DFT results

[r²SCAN] MoCoB (space group Pnma), (012) surface, no spin: surface energy = 3.58 J/m2
[r²SCAN+rVV10] Hg5Te4Se(11-23) (space group R3m, #160): surface energy = 0.29 J/m2
[r²SCAN] minrecordite (CaZn(CO3)2), (11-26) surface (remark: perhaps lowered by a distortion): surface energy = 0.66 J/m2
[r²SCAN+rVV10] BaSnSb2(111) (space group I4/mcm, #140): surface energy = 0.61 J/m2
[r²SCAN] α-molybdenum monoboride(112): surface energy = 2.72 J/m2
[r²SCAN] Na2Bi4O7(110) (space group C2/c, #15): surface energy = 0.24 J/m2
[r²SCAN] CaZn3O4(31-3) (space group Cm, #8): surface energy = 0.83 J/m2
[r²SCAN+U+rVV10] Cu2CdO4(211) (space group I41/a, #88) (remark: may be polar): surface energy = 1.58 J/m2
[r²SCAN+rVV10] MgNiIn4(111) (space group P4/mmm, #123), without spin polarization (remark: perhaps lowered by a distortion): surface energy = 0.82 J/m2
[r²SCAN+rVV10] rubidium rhodizonate(111) (space group C2/m, #12): surface energy = 0.24 J/m2
[r²SCAN+rVV10] Li2In2SiS6(010) (space group Cc, #9): surface energy = 0.55 J/m2
[r²SCAN] RhCu2Al7 (space group P4/mnc), (102) surface: surface energy = 1.43 J/m2
[r²SCAN] strontium thiogallate(112) (space group Fddd, #70): surface energy = 0.49 J/m2
[r²SCAN] BaNi2P2 (space group I4/mmm), (001) surface, no spin: surface energy = 0.78 J/m2
[r²SCAN+rVV10] wurtzite-stannite Cu2HgSiS4(010): surface energy = 0.37 J/m2
[r²SCAN+U] 4H-strontium manganite(10-11): surface energy = 1.23 J/m2